Computed values

| Formula | Space group | System | Method | Remark | Result |
|---|---|---|---|---|---|
| Nb2Rh9Zn | P4/mmm | Ti substituting for Nb, 25% Ti | TPSS | - | N(E) within ~0.4 eV of E_F 0.853 states/eV per atom |
| Mg5ZnIn2 | C2/m | neutral Zn antisite on the In site, 32-atom cell | r2SCAN meta-GGA | - | N(E) within ~0.4 eV of E_F 0.362 states/eV per atom |
| Zr6NO2 | Pnnm | neutral interstitial N, 36-atom cell | SOGGA | - | N(E) within ~0.4 eV of E_F 0.562 states/eV per atom |
| NbRh | P4/mmm | substitutional In on the Nb site, 25% In | DFT-LDA | - | N(E) within ~0.4 eV of E_F 0.780 states/eV per atom |
| In2Ga5GeP2Sb6 | P1 | far pair | HSE06 hybrid DFT | - | N(E) within ~0.4 eV of E_F 0.122 states/eV per atom |
| HfNbNiGe2 | C2/m | substitutional Pt on the Ni site, 1 in 6 | DFT (PBEsol) | - | N(E) within ~0.4 eV of E_F 0.496 states/eV per atom |
| Pt5SSe4Te5 | P3m1 | Br substituting for Se (site 4 of 4), 1 in 12 | r2SCAN meta-GGA | - | N(E) within ~0.4 eV of E_F 0.372 states/eV per atom |
| SrCu2O3 | Cmmm | - | MN15-L | - | N(E) within ~0.4 eV of E_F 0.289 states/eV per atom |
| Ta3MoAs4P4 | Cm | substitutional Nb on the Ta site (next to 5 As, 3 P and 3 Ta), 1 in 9 | r2SCAN meta-GGA | - | N(E) within ~0.4 eV of E_F 0.276 states/eV per atom |
| 2H-tantalum disulphide | - | substitutional La on the Ta site, 1 in 8 | rVV10 | - | N(E) within ~0.4 eV of E_F 0.551 states/eV per atom |
| Al8As3PSb4 | R-3m | - | DFT (PBEsol) | - | N(E) within ~0.4 eV of E_F 0.355 states/eV per atom; enthalpy of mixing ΔH_mix from the R-3m end members Al2AsSb and Al2PSb 3.135 meV atom⁻¹ |
| γ′-NbCo3 | - | - | BEEF-vdW | - | N(E) within ~0.4 eV of E_F 1.110 states/eV per atom |
| CaAu5Ge2 | Immm | - | HSEsol | - | N(E) within ~0.4 eV of E_F 0.271 states/eV per atom |
| Y3Al2 | P4/mbm | neutral Y vacancy (6-fold site), 30-atom cell | r2SCAN meta-GGA | - | N(E) within ~0.4 eV of E_F 1.085 states/eV per atom |
| ScSnGe2 | Cmcm | - | r2SCAN meta-GGA | - | N(E) within ~0.4 eV of E_F 0.467 states/eV per atom |
| YV6Sn6 | P6/mmm | substitutional Ga on the Sn site (6-fold site), 1 in 18 | vdW-DF2 | - | N(E) within ~0.4 eV of E_F 0.688 states/eV per atom |
| Nb3W3Al2 | R32 | - | DFT (PBEsol) | - | N(E) within ~0.4 eV of E_F 0.949 states/eV per atom |
| alpha-ditantalum carbide | P-3m1 | substitutional Al on the Ta site, 1 in 18 | DFT (PBEsol) | - | N(E) within ~0.4 eV of E_F 0.331 states/eV per atom |
| V5B2C | I4/mcm | - | DFT (PBEsol) | - | N(E) within ~0.4 eV of E_F 0.491 states/eV per atom |
| CaCu6Sb4 | P3 | - | HSEsol | - | N(E) within ~0.4 eV of E_F 0.306 states/eV per atom |
| CsAgCl3 | I4/mmm | neutral Ag vacancy (4-fold site), 40-atom cell | DFT (PBEsol) | - | N(E) within ~0.4 eV of E_F 0.250 states/eV per atom |
| CuSnO2 | P4mm | - | rev-vdW-DF2 | - | N(E) within ~0.4 eV of E_F 0.519 states/eV per atom |
| NbRuIr2 | P4/mmm | neutral Nb antisite on the Ru site, 32-atom cell | r2SCAN meta-GGA | - | N(E) within ~0.4 eV of E_F 0.663 states/eV per atom |
| Y2Pt3PdGa4 | C222 | substitutional Al on the Ga site (site 2 of 3), 1 in 12 | r2SCAN meta-GGA | - | N(E) within ~0.4 eV of E_F 0.513 states/eV per atom |
| TiMo2SiC4 | P3m1 | neutral interstitial O atom, 32-atom cell | r2SCAN+D3(BJ)-ATM | - | N(E) within ~0.4 eV of E_F 0.258 states/eV per atom |
| CuBSe2 | C2/m | - | HSE06 hybrid DFT | - | N(E) within ~0.4 eV of E_F 0.152 states/eV per atom |
| B20 nickel monosilicide | P213 | substitutional Sn on the Si site, 1 in 16 | DFT-LDA | - | N(E) within ~0.4 eV of E_F 0.370 states/eV per atom |
| YScSb2 | R-3m | Sn substituting for Sb, 1 in 14 | r2SCAN meta-GGA | - | N(E) within ~0.4 eV of E_F 0.195 states/eV per atom |
| Sr2ZnGa4Ge3 | P-4m2 | neutral interstitial Zn, 40-atom cell | HSE06 hybrid DFT | - | N(E) within ~0.4 eV of E_F 0.266 states/eV per atom |
| Cu4Zn8Sn | C2/m | neutral Zn vacancy (14-fold site), 26-atom cell | r2SCAN meta-GGA | - | N(E) within ~0.4 eV of E_F 0.281 states/eV per atom |
| Ti4AuGaC2 | P-6m2 | neutral C vacancy, 32-atom cell | DFT (PBEsol) | doubtful: the average over energy may be far from the value at the Fermi level itself, and can even change the other way | N(E) within ~0.4 eV of E_F 0.644 states/eV per atom |
| In3Se | R-3m | - | DFT (PBEsol) | - | N(E) within ~0.4 eV of E_F 0.385 states/eV per atom |